Simulation summary

compound  symmetry  system  method  remark  top optical phonon [cm⁻¹]
Pt2Al3  P-3m1  -2.4% biaxial strain in the (0001) plane, other dimensions held  GGA-PBEsol  without LO-TO splitting  378
Nb₂VRe  P2/m  under uniaxial strain of -1% in the [010] direction  GGA-PBEsol  without LO-TO splitting  283